Simulation summary

Within r2SCAN, an O atom (neighbours Ga at 1.83 Å (which has 4 O), Ga at 1.88 Å (4 O), Zn at 2.07 Å (5 O); 3.77 Å from the defect) at an O vacancy (charge 0; the missing O was bonded to 1 In, 2 Ga and 1 Zn; nearest metals Zn at 1.5 Å, Ga at 1.7 Å, Ga at 2.3 Å, In at 2.4 Å and Ga at 3.7 Å) in amorphous InGaZnO4 of low density (5.53 g/cm³) (remark: not checked against measurements; a learned potential made the glass; with the core hole its sign may differ) is found to have an O 1s binding energy shift in the initial-state approximation, relative to the O mean in the pristine film of 0.09 eV and a defect-induced initial-state shift in the O 1s binding energy of the same atom of -0.71 eV.